Simulation summary

Within HSE06 ΔSCF on r²SCAN+rVV10 geometries, a C atom (in C7H11HfN; bonded to H, 2 C and Hf; one of 5 alike) of the adsorbed product of the step O-Hf(C5H5)(NMe2)2* + H → O-Hf(C5H5)(NMe2)* + HNMe2 (earlier: HfCp(NMe2)3 binds at O-H and loses NMe2 as HNMe2) on α-cristobalite SiO2(101) surface with 4.9 single silanol groups per nm² (coverage = 0.61/nm2) (remark: not checked against measurements; the product may have lower forms) is found to have a C 1s binding energy shift relative to C bonded to H, 2 C and Hf in gas-phase HfCp(NMe2)3 of -0.26 eV.
Within PBEsol ΔSCF on r²SCAN+rVV10 geometries, a C atom (in C3H9Si; bonded to 3 H and Si; one of 3 alike) of the adsorbed product of the step SiMe3(NMe2) → SiMe3* + NMe2* on clean Ru(0001) surface (coverage = 0.99/nm2) (remark: not checked against measurements; the product may have lower forms) is found to have a shift in carbon 1s binding energy, after adding the work function of the surface without adsorbate, from that of C bonded to 3 H and one Si in N,N-dimethyltrimethylsilylamine vapour of -1.25 eV.
Within r²SCAN ΔSCF on r²SCAN+rVV10 geometries, a C atom (bonded to H, 2 C and Ru; one of 4 alike) of intact adsorbed tricarbonyl(1,3-cyclohexadiene)ruthenium on Mo(110)-(2×1) with 0.5 ML of O in threefold hollow sites (coverage = 0.89/nm2) (remark: not checked against measurements; at best metastable, as a reacted form is lower) is found to have a core-level C 1s binding-energy shift (relative to C bonded to H, 2 C and Ru in gaseous Ru(chd)(CO)3, 1.41, 1.43 and 2.19 Å from its heavy neighbours, after adding the adsorbate-free surface's work function) of -1.31 eV, an initial-state part of the C 1s shift (relative to C bonded to H, 2 C and Ru in gaseous Ru(chd)(CO)3, 1.41, 1.43 and 2.19 Å from its heavy neighbours, after adding the adsorbate-free surface's work function) of 0.73 eV and a final-state (screening) part of the C 1s shift (relative to C bonded to H, 2 C and Ru in gaseous Ru(chd)(CO)3, 1.41, 1.43 and 2.19 Å from its heavy neighbours, after adding the adsorbate-free surface's work function) of -2.04 eV.
A C atom (in C2H6Al; bonded to 3 H and Al) of reacted AlMe3 (split into C2H6Al (on Hf and O) and CH3 (on Hf)) on clean (001)-oriented monoclinic HfO2 surface (coverage = 0.95/nm2) was studied in r²SCAN ΔSCF on r²SCAN+rVV10 geometries (remark: not checked against measurements; the surface is metastable, as it has a lower form; other products may be lower), where its chemical shift of the carbon 1s binding energy relative to carbon bound to 3 H and Al in vapour-phase trimethylaluminium equals -0.53 eV, its initial-state contribution to the C 1s core-level shift relative to C bonded to 3 H and Al in gas-phase AlMe3 equals 0.48 eV and its final-state (screening) part of the C 1s shift (relative to C bonded to 3 H and Al in gaseous AlMe3) equals -1.01 eV.
Within HSE06 ΔSCF on r²SCAN+rVV10 geometries, a C atom (bonded to H, 2 C and Pt; one of 3 alike) of intact adsorbed Pt(MeCp)Me3 on bare (0001) surface of α-Al2O3 (coverage = 0.73/nm2) (remark: not checked against measurements) is found to have a core-level C 1s binding-energy shift (relative to C bonded to H, 2 C and Pt in gaseous Pt(MeCp)Me3, 1.41, 1.43 and 2.33 Å from its heavy neighbours) of -0.05 eV.